Calculated properties

[rev-vdW-DF2] CH2OH adsorbed on Rh(111) precovered with 11.9 O per nm², 1.01 nm² cell (remark: the layer rearranges into a higher form than its reference, and a lower one may exist): nearest-neighbour C_ads–Rh_surf distance = 2.18 Å, C–H bond length in the adsorbate = 1.10 Å, C–O bond length in the adsorbate = 1.36 Å, O–H bond length in the adsorbate = 0.98 Å